According to r²SCAN, an O atom (bonded to 1 In and 3 Zn; 3.76 Å from the defect) at an O vacancy (charge 0; the missing O was bonded to 1 In and 3 Zn; nearest metals Zn at 1.7 Å, Zn at 1.8 Å, In at 2.2 Å, Zn at 2.7 Å and In at 3.0 Å) in amorphous In-Zn-O with In:Zn = 1:2 (remark: such values missed their lab check; a learned potential made the glass; it may ionize in a larger cell; includes a lasting rearrangement of the glass) has a nuclear quadrupole coupling constant C_Q of ¹⁷O of -1.52 MHz and an asymmetry parameter η of the electric field gradient tensor of 0.54.
According to PBE0-D3(BJ)/SMD//B3LYP-D4, aqueous OH⁻ attack on the Si-H bond of Si(SiH₃)(OH)₂-H, a cluster model of silicon, in the presence of N(CH₃)₄⁺ (3 additional explicit water molecules, 1 M preassociated etchant, associative pathway) (remark: this method missed its lab check) has an overall free-energy barrier ΔG‡ (25 °C, largest climb from the reactants or any earlier minimum) of 45.4 kJ mol⁻¹ and a common logarithm of the transition-state theory (TST) rate per bond per second with 1 molar pre-associated etchant at 25 °C of 4.8.
According to r²SCAN, a Ga atom (bonded to 4 O; to 5 O without the defect; 2.57 Å from the defect) at an O vacancy (charge 0; the missing O was bonded to 1 In and 2 Ga; nearest metals Ga at 1.8 Å, In at 1.8 Å, Ga at 2.6 Å, Ga at 3.3 Å and Ga at 3.3 Å) in non-crystalline In–Ga–Zn oxide with [In]:[Ga]:[Zn] = 1:4:1 (remark: not checked against measurements; a learned potential made the glass; with the core hole its sign may differ) has a Ga 1s XPS binding energy shift (initial-state approximation) referenced to the mean of all Ga sites in the defect-free film of -0.20 eV and a ΔEB(Ga 1s, initial state) with respect to the same site in the defect-free cell of 0.14 eV.
At the HSE06 on r2SCAN geometries level, a Ga atom (bonded to 4 O; 3.00 Å from the defect) at interstitial H (charge -1; as H on metal; nearest metals Zn at 1.8 Å, In at 1.9 Å, Ga at 2.6 Å, Ga at 3.0 Å and In at 3.0 Å) in non-crystalline In–Ga–Zn oxide with [In]:[Ga]:[Zn] = 3:2:1 (remark: such values missed their lab check; a learned potential made the glass; usually not the lowest form at this charge) shows a ⁷¹Ga quadrupolar coupling constant C_Q of -8.8 MHz.
According to r2SCAN+rVV10, wurtzite AlN alloyed with In and La at 16.7% and 16.7% of the cation sites, respectively (unstressed single-domain crystal, disorder represented by a single Al₃₂In₈La₈N₄₈ quasirandom cell) (remark: this method missed its lab check) has a d33 piezoelectric coefficient of 6.6 pm/V, a d31 piezoelectric coefficient of -3.3 pm/V, a d15 piezoelectric coefficient of -7.4 pm/V and an effective thin-film piezoelectric constant d33,f, clamped in plane, along c of 4.31 pm/V.
According to r²SCAN, brittle cleavage parallel to the (101̄1) crystallographic plane of hexagonal Zr (P6₃/mmc) (cleaved between atomic layers spaced 2.06 Å apart) (remark: r2SCAN probably overstates the clean faces' magnetism) has a cleavage stress σ at an opening of 0.15 Å (unrelaxed) of 7.19 GPa, a cleavage stress σ at an opening of 0.3 Å (unrelaxed) of 11.7 GPa, a cleavage stress σ at an opening of 0.45 Å (unrelaxed) of 13.7 GPa, a cleavage stress σ at an opening of 0.6 Å (unrelaxed) of 14.0 GPa, a cleavage stress σ at an opening of 0.8 Å (unrelaxed) of 14.7 GPa and a cleavage stress σ at an opening of 0.99 Å (unrelaxed) of 15.1 GPa.
According to LAK on r2SCAN geometries, an O atom (bonded to 2 In and 2 Ga; 3.01 Å from the defect) at interstitial H (charge -1; as a hydroxyl; nearest metals Ga at 2.4 Å, Ga at 2.5 Å, In at 2.6 Å, Ga at 2.7 Å and In at 2.9 Å) in non-crystalline In–Ga–Zn oxide with [In]:[Ga]:[Zn] = 2:3:1 (remark: such values missed their lab check; a learned potential made the glass; it may ionize in a larger cell; metals trap two of the electrons, and in HSE06 such forms are almost never as stable as charge +1) has a nuclear quadrupole coupling constant C_Q of ¹⁷O of 3.20 MHz.
At the CCSD(T)//ωB97X-D3(BJ) level, the protonolysis channel of the gas-phase AlH(CH₃)₂ + (CH₃)₂NNH₂ reaction leading to Al(CH₃N(CH₃)NH)(CH₃)₂ + H₂ (remark: the same calculation in ωB97M-V missed its lab check on activation energies) shows an enthalpy barrier at 298 K with respect to the free reactants on the singlet potential energy surface of -1.5 kJ mol⁻¹.
According to r2SCAN+rVV10, Rh5 cluster adsorbed on clean IrO₂(110) (adsorbed without reacting with the surface) (remark: this method missed its lab check; the thin slab distorts) has a relative energy of the upright or heaped isomer with respect to the flat-lying isomer of -0.60 eV.
At the HSE06 level, Ge-site vanadium in rutile GeO₂ (P4₂/mnm) (charge 0, spin 1/2, about D2h symmetry, nucleus: Ge with 6 O at 1.88 to 1.91 Å, 3.43 Å from the atom with the most spin, mean of 4 alike) (remark: the isotropic part lacks core polarization) shows a ⁷³Ge isotropic HF parameter a of -5.07 MHz and an anisotropic ⁷³Ge hyperfine coupling constant b (A∥ = a + 2b) of -0.25 MHz.
At the r²SCAN level, a Ga atom (bonded to 4 O at 1.85 to 1.89 Å) in amorphous Ga-Zn-O with Ga:Zn = 5:1 (non-defective cell, melt-quench realization 6) (remark: such values missed their lab check; a learned potential made the glass; the sign means little, as η is near 1) shows a ⁷¹Ga quadrupolar coupling constant C_Q of -15.4 MHz and an asymmetry parameter η of the electric field gradient tensor of 1.
At the r²SCAN level, Zn-doped Si (Fd-3m, 3.12 at.% substitutional Zn, 1.5×10²¹ cm⁻³) (periodically repeated neutral dopants, lattice constants fixed at the undoped r2SCAN values) (remark: not checked against measurements) shows a change in the Fermi level's distance below the VBM on including SOC (rigid bands of the undoped host holding as many holes) of 0.015 eV.
At the PBEsol at r2SCAN's lattice level, a pair made of a C-on-Si antisite and Si-site Ga in 4H-SiC (P6₃mc) (4H polytype, charge state -1, point group Cs) shows an average distance between the defect C atom and 3 neighboring C atoms of 1.648 Å.
According to r²SCAN, an O atom (bonded to 4 Zn; 3.52 Å from the defect) at interstitial H (charge -1; as a hydroxyl; nearest metals Zn at 2.3 Å, Zn at 2.4 Å, Zn at 2.5 Å, Zn at 2.5 Å and Zn at 2.5 Å) in amorphous In-Zn oxide (In:Zn = 1:3) (remark: such values missed their lab check; a learned potential made the glass; it may ionize in a larger cell; metals trap two of the electrons, and in HSE06 such forms are almost never as stable as charge +1) has a nuclear quadrupole coupling constant C_Q of ¹⁷O of 1.61 MHz and an asymmetry parameter η of the electric field gradient tensor of 0.55.
According to r2SCAN+rVV10, the etch step *AlCl + HF(g) → *AlCl-F + H (on 1 O) (HF splitting its H-F bond) on chlorinated α-Al2O3(0001), with 5.1 terminal Cl and 5.1 bridging OH per nm² (1.37 nm² cell) has a position of the slab's highest filled level prior to reaction, with the vacuum level set to zero of -8.77 eV, an E_LUMO − E_vac of the slab before reaction of -2.81 eV and a shift in the cell's outward dipole moment in the adsorbed-product state, referenced to the surface before the step of -0.06 e Å.
According to PBE0-D3(BJ)/SMD//B3LYP-D4, the oxidation of the Al–Sb bond in the AlSb cluster model AlCl₂(H₂O)-SbH₂ by Br₂ in aqueous solution (microsolvated by 3 additional waters, 1 mol/L etchant, concerted oxidation) (remark: this method missed its lab check; the change with temperature is unreliable; rough, as its top isn't a saddle; the metal has fewer neighbors than in many solids, so may react far more easily than its film; the metal may hold too few waters; ωB97M-V's barriers on metals are below measured ones) has a log₁₀(k_TST/s⁻¹) per bond (80 °C, [etchant] = 1 M) of 9.4.
At the PBEsol ΔSCF on r2SCAN+rVV10 geometries level, a surface N atom (bonded to 3 Ga, and to C of the adsorbate; level with the adsorbate-free surface's top heavy atom) beside reacted W(CO)6 (split into C6O5W (on Ga and N) and O (on Ga)) on bare GaN(10-10) (coverage 1.01 per nm²) (remark: its lab check passed, but had no case like this; other products may be lower) shows a N 1s BE (vs. E_vac of the adsorbate-free surface, one-point calibration to experiment) of 403.01 eV and a nitrogen 1s core-electron binding energy shift (ΔCEBE) from the same level in the substrate of 0.93 eV.
According to transition-state theory on rev-vdW-DF2//r2SCAN+rVV10, the reaction H(g) + SiH2Cl* → SiH2* + HCl(g) (abstraction by a radical) at a surface C atom on diamond (110) (H-terminated apart from the reacting site) (H adsorbed on a neighbouring C atom, 1.07 nm² slab cell) (remark: r2SCAN+rVV10 missed its lab check on barriers) has a log10(rate/s⁻¹) per free site from the gas at 1 Torr, 700 °C of 4.7, a log10(rate/s⁻¹) per free site from the gas at 1 Torr, 900 °C of 4.9 and a log10(rate/s⁻¹) per free site from the gas at 1 Torr, 1100 °C of 5.0.
According to PBEsol ΔSCF on r2SCAN+rVV10 geometries, a surface O atom (bonded to 3 Hf, and to Hf of the adsorbate; 1.1 Å below the adsorbate-free surface's top heavy atom) beside intact adsorbed Hf(OtBu)4 on hydroxylated monoclinic HfO2(-111), with 2.3 terminal OH and 2.3 bridging OH per nm² (coverage 0.57 per nm²) (remark: its lab check passed, but had no case like this) has an O 1s BE (vs. E_vac of the adsorbate-free surface, one-point calibration to experiment) of 535.25 eV and an oxygen 1s core-electron binding energy shift (ΔCEBE) from the same level in the substrate of -0.09 eV.
At the PBEsol (partly with r2SCAN force constants) + T-matrix and Boltzmann transport level, O-site H in monoclinic ZrO₂ (threefold-coordinated O site, -1 charge state, free-carrier scattering neglected, defect concentration 1×10²⁰ cm⁻³, directionally averaged) (remark: the same calculation in r2SCAN missed its lab check on dopants that give free carriers; the defect's scattering is probably a little low; the change in the bonds probably reaches beyond the atoms calculated; the host's anharmonic force constants fit less well than usual; rough, as an atom is too loosely held to be harmonic; sensitive to a small gap between the defect's levels) shows a phonon thermal conductivity at 300 K with mean free paths limited to 20 nm by boundary scattering of 4.54 W/m-K, a phonon thermal conductivity at 300 K with mean free paths limited to 100 nm by boundary scattering of 6.43 W/m-K and a phonon thermal conductivity at 300 K with mean free paths limited to 1000 nm by boundary scattering of 8.36 W/m-K.
At the ωB97M-V/SMD//B3LYP-D4 level, the fourth transition state in the aqueous cleavage of the Zr-O bond of Zr(OSiH3)2(OH)-OSiH3 (a cluster model of a silicate of Zr) by H2O2 (keeping its O-O bond) (3 further explicit waters, etchant at 1 mol/L, a path on which the metal first binds the new group; at this point: Zr-O breaks) shows a WBI(Zr–O_leaving) of 0.04, an IAO partial charge of the central Zr of 1.71 e and an IAO atomic charge on the departing O atom of -0.88 e.
At the harmonic transition-state theory on optB88-vdW//rev-vdW-DF2 level, the reaction IrCl(CO)* → IrCl* + CO* on Al/Ir-terminated IrAl(110) precovered with 4.9 I per nm² (lateral cell area: 1.02 nm²) (remark: the same calculation in rev-vdW-DF2 missed its lab check on clean surfaces' barriers) shows a base-10 logarithm of the forward reaction rate constant in s⁻¹ at 200 °C of -4.3, a base-10 logarithm of the forward reaction rate constant in s⁻¹ at 300 °C of -1.2, a base-10 logarithm of the forward reaction rate constant in s⁻¹ at 400 °C of 0.9 and a base-10 logarithm of the per-site reverse rate constant in s⁻¹ at 300 °C and unit coverages of -3.8.
At the r²SCAN level, vacancy-mediated Sb diffusion in orthorhombic Si1 Ti1 (Pnma) (substituting for Si, with an Si vacancy partner, cell setting b < c < a) (remark: this method missed its lab check) shows a diffusion activation energy at constant vacancy concentration of 2.85 eV.
At the r2SCAN on HSE06 geometries level, a pair made of Ga-site Ti and Ga-site Zn in beta-Ga₂O₃ (C2/m) (charge +1, spin 1/2, on the Ga site with 4 O at a mean 1.84 Å and the Ga site with 6 O at a mean 2.00 Å, about C1 symmetry, nucleus: Ga with 4 O at 1.82 to 1.87 Å, 3.24 Å from the atom with the most spin) (remark: the isotropic part lacks core polarization; in a test radical the isotropic part was over 25% off the all-electron value) shows an A_iso(⁶⁹Ga) of -31.3 MHz and a Ga-69 dipolar hyperfine constant A_dip (A∥ = A_iso + 2A_dip) of 0.73 MHz.
According to PBEsol (partly with r2SCAN force constants) + T-matrix and Boltzmann transport, Sn-site Mn in cassiterite (SnO₂) (charge q = 0, 2S = 3, n_def = 1×10²⁰ cm⁻³, T = 300 K, BTE-RTA) (remark: the same calculation in r2SCAN missed its lab check; leaves out scattering by the defect's spin or reorientation) has a frequency below which phonons contribute 50% of κL of 2.7 THz and a cutoff phonon mean free path for 50% accumulation of κ_lat of 67 nm.
At the r²SCAN level, HfO₂:(Ca,Nb) in the polar Pca2₁ phase, on 6.25% and 12.5% of cation sites respectively (0 GPa, one Hf₂₆Nb₄Ca₂O₆₄ quasirandom supercell, spatially uniform +P to −P switching, tetragonal pathway) (remark: not checked against measurements; the tetragonal structure is distorted) shows a ΔEsw (switching barrier) of 56.8 meV per formula unit, an energy difference between the reversed and initial states at fixed dopant positions of -17.2 meV per formula unit and a spontaneous polarization Ps (half the switched charge along c) of 50.4 μC/cm2.
According to DD-PBE0 on HSE06 geometries, a Co substitutional in Ge-I (at the measured lattice, charge 0, spin 1/2, about C3v symmetry, nucleus: Co with 4 Ge at 2.35 to 2.38 Å, part of the defect and with the most spin) (remark: not checked against measurements; may be spin-contaminated) has a CQ(⁵⁹Co) of -27.3 MHz.
At the rev-vdW-DF2//r2SCAN+rVV10 level, the etch step (*O)3SiF + H2O(g) → (*O)2SiF(OH) + *OH (H2O breaking the Si-O back bond; biaxially strained by -2%) on hydroxylated α-cristobalite SiO₂(101) (4.9 OH/nm², single silanols) (1.57 nm² slab model) (remark: r2SCAN+rVV10 missed its lab check on barriers; a higher saddle may lie on the way) shows a barrier height ΔE‡ above the adsorbed pre-reaction complex of 1.70 eV, a barrier height relative to the separated reactants of 1.04 eV and a back-reaction barrier of 1.04 eV.
At the r²SCAN level, an O atom (bonded to 1 In and 2 Ga at 1.87 to 2.06 Å) in amorphous In-Ga oxide (In:Ga = 1:1) (defect-free, quenched sample 6) (remark: such values missed their lab check; a learned potential made the glass) shows a nuclear quadrupole coupling constant C_Q of ¹⁷O of 3.83 MHz and an asymmetry parameter η of the electric field gradient tensor of 0.39.
At the TASK on r2SCAN geometries level, cubic BN (F-43m) with O on 3.12% of the N sites (2.7×10²¹ cm⁻³) (periodic array of neutral dopants, at the undoped r2SCAN lattice, no spin-orbit coupling) (remark: not checked against measurements) shows a computed band gap of the pristine host of 5.444 eV.
According to rev-vdW-DF2, a bilayer of MoSiGeN4 (N-Si-N-Mo-N-Ge-N from the bottom) on MoSiGeN4 (N-Ge-N-Mo-N-Si-N from the bottom) midway between AbBcBbA BcCaCcB and AbBcBbA CaAbAaC stacking (atomic planes listed from the bottom, A/B/C for anions and a/b/c for cations) (remark: not checked against measurements) has a relative energy with respect to AbBcBbA BcCaCcB stacking of 13.14 meV per unit cell and a van der Waals gap (distance between facing atomic planes) of 3.080 Å.
According to r²SCAN, SiGe (F-43m) at a substitutional Be doping level of 7.3×10²⁰ cm⁻³ (Si-site dopant fraction x = 3.12%) (atomically ordered alloy, neutral dopants on a regular lattice, r2SCAN cell of the dopant-free crystal, SOC off) (remark: the same calculation in HSE06 missed its lab check) has a hole optical effective mass of 0.351 m₀ and an unscreened Drude plasma energy of 2.40 eV.